First-principles data

[r2SCAN+rVV10] PtSi2O4 [P21/c, monoclinic]: average distance from the Si site to its 2 nearest neighbors = 1.761 Å
[r2SCAN+rVV10] SiBiS [C2/m]: average distance from the Si site to its 2 nearest neighbors = 2.156 Å
[r2SCAN+rVV10] Si2H7NS [Cc]: average distance from the Si site to its 2 nearest neighbors = 1.485 Å